{"formula": "Ag2SOH2", "sg": "Pmn21", "xc": "DFT (PBEsol)", "remark": "doubtful", "electron band mass [m0]": 1.22}